At the TM level, a cubic MnRhNiAl(110) slab [F-43m, no. 216] (6.2 Å thick film) shows a total magnetic moment per atom of 1.1 μB/atom.
According to r²SCAN, Zn substituting for Mn in MoMnCo2 [P4/mmm] (1 in 8) (remark: doubtful) has a N(E) within ~0.4 eV of E_F of 0.703 states/eV per atom, a near-E_F spin polarization of 1.83 %, a total spin magnetic moment of the cell of 6.108 Bohr magnetons and a maximum local spin moment of 3.323 Bohr magnetons.
At the TASK level, an orthorhombic Sc₂WBiO₈(010) slab [Cmmm, no. 65] (6.9 Å thick film) (remark: doubtful) shows an E_vac − E_F of 6.0 eV.
According to GGA-PBEsol, the point defect W_Sc in monoclinic ScTe₂ [C2/m, no. 12] (sublattice concentration 1/10) has a substitution energy of 4.0 eV.
At the r²SCAN+rVV10 level, monoclinic Ge₅Si₂ [Cm, no. 8] shows a theoretical maximum gap around the Fermi energy of 0.631 eV and a theoretical highest occupied to lowest unoccupied eigenvalue gap of 0.631 eV.
At the GGA-PBEsol level, the point defect Te_Se (site 3 of 4) in orthorhombic Nb₂WReSe₈ [Pmm2, no. 25] (sublattice concentration 1/16) (remark: doubtful: the cells may differ in a second way, such as a distortion that only some of them made, so their differences needn't come from the stated change) shows a N(E) within ~0.4 eV of E_F of 0.495 states/eV per atom, a total spin magnetic moment of the cell of 0.487 Bohr magnetons and a maximum local spin moment of 0.245 Bohr magnetons.
According to SOGGA11, the point defect In_Rh[0] in tetragonal MnRh₂In [P4/mmm, no. 123] (biaxially strained by -1% in the (001) plane, cell of 32 atoms) has a N(E) within ~0.4 eV of E_F of 0.586 states/eV per atom, a near-E_F spin polarization of 43.47 %, a total spin magnetic moment of the cell of 33.89 Bohr magnetons and a maximum local spin moment of 3.520 Bohr magnetons.
At the revM06 level, the point defect Cr_Se (site 2 of 2) in beta-SeO₂ [Pmc2₁, no. 26] (sublattice concentration 1/8) shows a theoretical maximum gap around the Fermi energy of 5.704 eV, a theoretical highest occupied to lowest unoccupied eigenvalue gap of 5.704 eV, a total spin magnetic moment of the cell of 2 Bohr magnetons and a maximum local spin moment of 2.141 Bohr magnetons.
At the HSE level, monoclinic ordered Ta₀.₇₅Nb₀.₂₅AsSe [C2, no. 5] (remark: doubtful: the cell and its end members may not have kept one structure) shows an excess enthalpy over a mechanical mixture of Immm TaAsSe and Immm NbAsSe of -1.569 meV atom⁻¹.
According to HISS, monoclinic LiCrBr₄ [P2/m, no. 10] has a total magnetic moment per atom of 0.5 μB/atom.
According to r²SCAN, a tetragonal CaPt₂Ga₂(100) slab [I4/mmm, no. 139] (6.1 Å thick film) (remark: doubtful) has a N(E) within ~0.2 eV of E_F of 0.347 states/eV per atom.
According to HSE, the point defect Nb_Sc (next to 2 Hf, 9 Sc and 1 Zr) in triclinic Sc₈Hf₂Zr [P-1, no. 2] (sublattice concentration 1/24) has a substitution energy of 0.3 eV.
According to TASK, tetragonal ZrTaAg [P4/nmm, no. 129] has a N(E) within ~0.2 eV of E_F of 0.791 states/eV per atom.
According to HSE, the point defect Zn_Ga (5-fold site) in monoclinic ScPdGa₄ [P2₁/m, no. 11] (sublattice concentration 1/16) has a substitution energy of 0.1 eV.
At the HSE level, a Heusler NbCo₂Al(110) slab [Fm-3m, no. 225] (6.3 Å thick film) shows a theoretical electronic band gap of 0.0 eV.
At the vdW-DF-C09 level, AgNCO [P21/m] (remark: doubtful: it includes the strain energy of another functional's geometry) shows an E_f of -0.2 eV per atom. Experimentally, it has a formation enthalpy of -88.3 kJ/mol, or -0.229 eV/atom (298.15 K).
According to HSE06+D3(BJ), a sheet of TaSnS4 [C2/m] (2 layers) (remark: doubtful) has an E_vac − E_F of 5.7 eV.
At the BEEF-vdW level, N substituting for O in SrRu2O6 [P-31m] (1 in 18) shows a substitution energy of 2.9 eV.
According to r²SCAN, UB2 [P6/mmm] has a N(E) within ~0.2 eV of E_F of 0.851 states/eV per atom and a ⟨v_F⟩ of 2.707 10⁵ m/s.
At the GGA-PBEsol level, the (101) surface of Co2PtAl3 [P4/mmm] (10.7 Å film) shows an E_vac − E_F of 4.1 eV.
At the GAM level, the point defect Co_Pt[0] (next to 4 Co, 6 Ni and 2 Pt) in monoclinic Co₂Pt₃Ni₄ [C2/m, no. 12] (vs. pure elements, 36 atoms/cell) (remark: doubtful: it includes the strain energy of another functional's geometry) shows an E_f of -0.1 eV.
At the LDA level, the point defect Si_Ga (site 3 of 6) in monoclinic Ga₆PAs₅ [Pm, no. 6] (sublattice concentration 1/12) (remark: doubtful: it includes the strain energy of another functional's geometry) shows a substitution energy of 1.3 eV.
At the r²SCAN level, Zn substituting for Co in Fe3Co4Al [P4/mmm] (1 in 16) (remark: doubtful: it includes the strain energy of another functional's geometry) shows a substitution energy of 1.0 eV.
At the GGA-PBEsol level, the point defect C_N in tetragonal MgTaN₂ [I4₁/amd, no. 141] (sublattice concentration 1/16) (remark: doubtful: the cell isn't fully relaxed) shows a N(E) within ~0.4 eV of E_F of 0.222 states/eV per atom.